1. ZnAlON [#84]: hybrid DFT (HSE06) calculated smallest direct band-gap energy Eg,dir 3.63 eV